Formula, Space group, Case, Method, Remark, Result
"indium gallium oxide (amorphous, 1 In per 1 Ga)", -, "O atom (of a hydroxyl; neighbours In at 2.13 Å (which has 6 O), In at 2.13 Å (5 O); H at 0.982 Å; 0.98 Å from the defect) at interstitial H (charge +1; as a hydroxyl; nearest metals Ga at 2.4 Å, In at 2.7 Å, In at 2.8 Å, Ga at 3.1 Å and Ga at 3.3 Å)", HSE06 on r2SCAN geometries, such values missed their lab check; a learned potential made the glass, ¹⁷O quadrupolar coupling constant C_Q 6.95 MHz; η (EFG) 0.68
gas-phase reaction ReF3 → ReF2 + F, -, -, a collision-limit estimate on r2SCAN-D4//PBE0-D3(BJ), not checked against measurements, upper-limit estimate of log10(k_∞ / s⁻¹) at T = 200 °C -33.6; upper-limit estimate of log10(k_∞ / s⁻¹) at T = 300 °C -24.8; upper-limit estimate of log10(k_∞ / s⁻¹) at T = 400 °C -18.7
amorphous SiO2 with 4.1 OH per nm², -, "full inhibitor layer of 1-hexene (bound by BuCHCH2 + H* → C6H13*), 1.45 nm² cell, 3.4 molecules per nm²", HSE06-D3(BJ)//r2SCAN+rVV10, r2SCAN+rVV10 missed its lab check on layers' densities and losses; one patch of a glass that a learned potential made; the slab has a lower form; this layer may not form, average energy change of the reaction per molecule -1.11 eV; reaction energy of putting back the most weakly held molecule -1.09 eV
the gas-phase dissociation WF5(NHMe) → WF4(NHMe) + F, -, -, B2GP-PLYP-D3(BJ)//ωB97X-D3(BJ), not checked against measurements, ΔE_diss(0 K) 4.46 eV
*CH₃C(CH₂)CH₃ → *CH₃C(CH₂)CH₂ + *H on the N/Ti-terminated TiN(100) facet, -, -, RPBE//rev-vdW-DF2, -, transition-state energy relative to the gas-phase reactant 1.64 eV
reaction Ru(PF3)5(g) + 3 CH3CH2I(g) + 15 H2(g) → Ru(s) + 3 C2H4(g) + 5 PH3(g) + 15 HF(g) + 3 HI(g), -, -, rev-vdW-DF2, "this method missed its lab check, putting depositions too far uphill", "electronic energy change of the reaction, ΔE 12.68 eV; free energy change of the reaction at 200 °C, 1 bar of each gas 6.75 eV; free energy change of the reaction at 300 °C, 1 bar of each gas 5.42 eV; free energy change of the reaction at 400 °C, 1 bar of each gas 4.13 eV"
aqueous cleavage of the Si-O bond of Si(OH)2-O in the ring Si(OH)2O(SiH2O)4 (a cluster model of SiO2) by water (helped by H3PO4), -, "3 further explicit waters, etchant at 1 mol/L, associative path", ωB97M-V/SMD//B3LYP-D4, this method missed its lab check, "electronic energy change on forming the reactant complex from the isolated reactants -53.1 kJ/mol; electronic energy of the first transition state (Si-O bond formation) relative to the separated reactants -3.5 kJ/mol; electronic energy of adduct IM1 with respect to the separated reactants -26.5 kJ/mol; ΔE(TS2, H transfer) relative to separated reactants 11.3 kJ/mol; ΔE_el(separated reactants → adduct IM2) 8.2 kJ/mol; ΔE‡_elec (separated reactants → TS3, Si–O bond rupture with H transfer) 19.3 kJ/mol"
4H-silicon carbide, -, "Hf on the C site, 4H polytype, hexagonal (h) C site, neutral, Hf relaxed off the site, like an interstitial beside a vacancy, 1e20 defects/cm³, averaged over directions", HSE06 (partly with r2SCAN force constants) + T-matrix and Boltzmann transport, "the same calculation in r2SCAN missed its lab check; from a small supercell, whose images affect the defect strongly", lattice thermal conductivity (LTC) at T = 200 K 140 W/mK; lattice thermal conductivity (LTC) at T = 400 K 85.5 W/mK; lattice thermal conductivity (LTC) at T = 600 K 66.3 W/mK
BaPd2As2, I4/mmm, r2SCAN structure, r2SCAN + Boltzmann transport with a constant relaxation time, this method missed its lab check on Hall coefficients for a constant mean free path; a component's sign depends on the scattering that is assumed; so anisotropic that a polycrystal's value can lie far from the mean, "weak-field ordinary Hall coefficient at 295 K with the magnetic field along the a axis 0.116 ×10⁻¹⁰ m³/C; low-field ordinary R_H (295 K, H ∥ c) 1.98 ×10⁻¹⁰ m³/C; ordinary Hall coefficient R_0 in the weak-field limit at 295 K, averaged over directions (negative for electron-like carriers) 0.737 ×10⁻¹⁰ m³/C"
complex of Mo_S and an adjacent in-plane V_S in a free-standing 2H-phase MoS₂ monolayer, -, -, r2SCAN+rVV10, not checked against measurements, "energy of formation of the charge-neutral defect, using elemental bcc Mo and α-phase S as references 7.70 eV; zero-charge formation energy in Mo-rich growth conditions 4.93 eV; zero-charge formation energy in S-rich growth conditions 10.48 eV"
OH-terminated amorphous HfO₂ (6.7 OH nm⁻²), -, "MoF6 adsorbed, 1.19 nm² cell, gas at 10 Pa", transition-state theory on HSE06-D3(BJ)//r2SCAN+rVV10, not checked against measurements; includes a rearrangement of the surface; one patch of a glass that a learned potential made, "lg θ_eq for molecular adsorption at 250 °C, with no reactions considered 0.0"
InAs (indium arsenide), -, "Si on the As site, charge -1", HSE06, -, interatomic separation r(Si-In) for the 4 In atoms closest to Si 2.56 Å; Si–In stretching force constant for the 4 nearest In neighbors 6.9 eV/Å²
"ZnEt2 adsorbed on fluorinated monoclinic ZrO2(-111), with 18.0 F per nm²", -, "coverage 0.75 per nm², intact", r2SCAN+rVV10, "the surface is metastable, as it has a lower form; a bond of the surface opens", "total Bader charge summed over the adsorbate atoms, net of nuclear charge 0.13 e; vacuum-level change caused by the adsorbate -0.33 eV"
amorphous InGaZnO₄, -, "Zn atom (bonded to 4 O; 2.94 Å from the defect) at interstitial H (charge -1; as a hydroxyl; nearest metals Zn at 2.3 Å, Ga at 2.3 Å, Ga at 2.5 Å, Ga at 2.6 Å and Zn at 2.9 Å)", r2SCAN, "not checked against measurements; a learned potential made the glass; it may ionize in a larger cell; metals trap two of the electrons, and in HSE06 such forms are almost never as stable as charge +1; without the cell's charged background, about 0.2 eV higher per unit of positive charge; with the core hole its sign may differ", Zn 1s XPS binding energy shift (initial-state approximation) referenced to the mean of all Zn sites in the defect-free film -0.59 eV; defect-induced initial-state shift in the Zn 1s binding energy of the same atom -0.09 eV
amorphous indium gallium zinc oxide with an atomic ratio of In:Ga:Zn = 2:1:2, -, "Zn atom (bonded to 4 O; 2.96 Å from the defect) at an O vacancy holding two H (charge +2; as one H on metal and a hydroxyl; the missing O was bonded to 2 In and 2 Zn; nearest metals In at 2.2 Å, In at 2.6 Å, Zn at 2.7 Å, Zn at 3.0 Å and In at 3.8 Å)", r2SCAN, such values missed their lab check; a learned potential made the glass; the structure isn't a minimum in HSE06, ⁶⁷Zn quadrupole coupling constant (C_Q) 25.7 MHz; η (EFG) 0.84
interstitial O at the coincidence interface of RhAl(110) with O-terminated α-quartz SiO2(0001), -, "one solute atom per 1.25 nm², matched at 10:6 surface cells, rotated by 0°, SiO2 strained by 0.9% and -1.1%", r2SCAN, "this method missed its lab check; an idealized interface, with no sites tried inside the SiO2; the partner has distorted; the conductor would break within itself first; the fracture surfaces are metastable; the bare oxygen-rich face may have a lower form", "solute-induced change in the work of separation per solute atom in the Rice-Wang model, solute on the RhAl side after fracture (negative = embrittling) -0.81 eV; change in work of separation per unit area, solute on the RhAl fracture surface -0.10 J/m^2"
CNH2 adsorbed on Si-terminated MnP-type RhSi(011) (axes b < a < c), -, -, RPBE//rev-vdW-DF2, the same calculation in rev-vdW-DF2 missed its lab check, "formation energy (gas-phase references: CH₄, NH₃, H₂) 2.59 eV"
interstitial N at the (211) twin boundary in θ-CuAl2, -, one solute atom per 0.74 nm², RPBE, not checked against measurements, "solute-induced change in the work of separation per solute atom in the Rice-Wang model, solute staying where cleavage leaves it (negative = embrittling) 0.21 eV"
amorphous indium gallium zinc oxide with an atomic ratio of In:Ga:Zn = 5:1:3, -, "O atom (bonded to 2 Ga and 2 Zn; 3.93 Å from the defect) at an O vacancy (charge 0; the missing O was bonded to 1 Ga and 2 Zn; nearest metals Ga at 1.6 Å, Zn at 1.7 Å, Zn at 1.8 Å, In at 3.0 Å and Ga at 3.4 Å)", r2SCAN, such values missed their lab check; a learned potential made the glass, ¹⁷O quadrupolar coupling constant C_Q 3.20 MHz; η (EFG) 0.74
FeB-type hafnium monosilicide, -, -, r2SCAN+SOC, not checked against measurements, "ħ²ω_p² (Drude, E ∥ a) 6.00 eV²; b-axis Drude plasma energy squared 6.89 eV²; square of the intraband plasma energy along the c axis 5.01 eV²"
interstitial C at a Σ17 61.9° (1 5̄ 5)/(7̄ 1̄ 1) asymmetric GB in bcc Mo, -, "site ranked 61 of 64 from the most stable by a learned potential, 0.71 solute atoms per nm²", LAK + Landauer transport, the same calculation in r2SCAN missed its lab check on pure metals' clean boundaries, increase in resistance-area product over the clean boundary 0.053 fΩ m²; ASR (area-specific resistance) 1.08 fΩ m²; average probability that an electron coming from the (1 5̄ 5) grain is reflected 54.3 %; average probability that an electron coming from the (7̄ 1̄ 1) grain is reflected 57.0 %; conductance per area from the Landauer formula 0.5163 ×10¹⁵ S/m²
gas-phase reaction MoO2(acac)2 + H2 → MoO2H(acac) + Hacac, -, acac: acetylacetonato, CCSD(T)//PBE0-D3(BJ), not checked against measurements, "one-step enthalpic barrier at 298 K, measured from the isolated reactants 149.8 kJ/mol"
CH3NH2 adsorbed on Al/Ir-terminated IrAl(110), -, -, rev-vdW-DF2, this method missed its lab check, "ΔE_ads (negative for stable adsorption) -1.14 eV; formation energy (gas-phase references: CH₄, NH₃, H₂) -0.10 eV"
gas-phase dissociation nBuOH → CH3CH2CH2CH2O + H, -, parent molecule: 1-butanol, ωB97M-V//ωB97X-D3(BJ), not checked against measurements, ΔE_diss(0 K) 4.32 eV